First-principles data

RPBE predicts that an ordered alloy formed by replacing 1 out of every 8 Al atoms with Sn in aluminum nitride (AlN) (space group P63mc) (wurtzite structure, neutral Al7SnN8 cell of symmetry P3m1) has a mean lattice constant a (of the host's cell) of 3.207 Å and a mean lattice constant c (of the host's cell) of 5.210 Å.

DFT (r2SCAN) predicts that an ordered alloy with Te on 1 of 16 Si sites in Si (space group Fd-3m) (neutral Si15Te cell of symmetry F-43m) has a mean lattice constant a (of the host's cell) of 5.502 Å and a volume change per Te atom (from the pure host) of 11.1 Å³.